Simulation summary

PBEsol predicts that a (0001) slab of SnGe (R-3m, #166) (21.2-Å-thick slab passivated with hydrogen) has a work function Φ of 4.4 eV.
r2SCAN predicts that Ag replacing Cu (Ag<sub>Cu</sub>) (site 1 of 5) in NiCu<sub>9</sub> (P-6m2, #187) (dopant: Ag, 11.1%) has a mean density of states in a window of roughly ±0.4 eV centred on E<sub>F</sub> of 0.424 states/eV per atom, an electron spin polarization in an energy window around E<sub>F</sub> of -16.50 %, a cell spin magnetic moment of 0.273 Bohr magnetons and a maximum atom-resolved spin moment of 0.322 Bohr magnetons.
PET-OMat-S (machine-learned potential) predicts that a (100) slab of Zn<sub>5</sub>S<sub>3</sub>SeTe (Imm2, #44) (5.9 Å thick) has a surface formation energy of 0.3 J m-2.
RPBE gives a neutral As-on-In antisite (site 4 of 4) in In7P5As2 (Cm) (28-atom cell, from the pure elements) (remark: doubtful: it includes the strain energy of another functional's geometry) a defect formation energy of 1.8 eV.
PBEsol gives the (0001) surface of ilmenite-type ZnTiO3 (R-3) (9.2 Å film) an E<sub>vac</sub> − E<sub>CBM</sub> of 3.3 eV.
PET-OMat-S (machine-learned potential) gives a (11-20) slab of Ca<sub>2</sub>Y<sub>2</sub>CAs<sub>2</sub> (P-6m2, #187) (6.2 Å thick) a surface formation energy of 0.8 J m-2.
PBEsol predicts that SrZrAs2 (R-3m) has a mean density of states in a window of roughly ±0.4 eV centred on E<sub>F</sub> of 0.204 states/eV per atom.
vdW-DF-cx predicts that a (001) slab of Ru<sub>2</sub>GeSi (P2<sub>1</sub>, #4) (9.5 Å thick) has a work function Φ of 4.5 eV.
PBEsol predicts that a (010) slab of Ti<sub>2</sub>HfCN<sub>2</sub> (Imm2, #44) (8.7 Å thick) has a work function Φ of 3.1 eV.
PBEsol predicts that a (11-20) slab of Ga<sub>2</sub>Al<sub>3</sub>As<sub>5</sub> (Cm, #8) (8.0 Å thick) has an E<sub>vac</sub> − E<sub>CBM</sub> of 4.2 eV.
PBE predicts that the (001) surface of Ni3Sn4 (C2/m) (15.3 Å film) has an average nearest-neighbor distance of 2.580 Å, a film thickness (nucleus to nucleus) of 13.33 Å and a smallest interatomic separation of 2.487 Å.
LDA gives C1b NiMnSb a magnetic moment of 1.3 Bohr magnetons per atom. Measurements on it find a saturation moment per atom of 1.33 μB (C1_b half-Heusler).
PBEsol predicts that the (110) surface of CuInTe2 (I-42d) (8.7 Å film) has an average nearest-neighbor distance of 2.575 Å, a film thickness (nucleus to nucleus) of 7.034 Å and a smallest interatomic separation of 2.477 Å.
PBE gives the (11-20) surface of K4BePAs (R3m) (5.7 Å film) an average nearest-neighbor distance of 2.629 Å, a film thickness (nucleus to nucleus) of 3.614 Å and a smallest interatomic separation of 1.983 Å.
LDA gives V2MoRu (Fm-3m) a mean density of states in a window of roughly ±0.4 eV centred on E<sub>F</sub> of 0.682 states/eV per atom.
PBE predicts that MgCdGe<sub>2</sub>P<sub>4</sub> (I-4, #82) has a conduction-band effective mass of 0.12 mₑ.